First-principles data

Scandium replacing titanium (ScTi) in tetragonal lead titanate [P4mm, tetragonal] was studied in DD-RSH-CAM (remark: this charge state isn't settled), where its distance from the Sc atom to its nearest neighbour, O (charge +1) equals 1.99 Å, its displacement of the Sc atom from the lattice site (charge +1) equals 0.15 Å, its distance from the Sc atom to its nearest neighbour, O (charge -1) equals 1.93 Å and its displacement of the Sc atom from the lattice site (charge -1) equals 0.06 Å.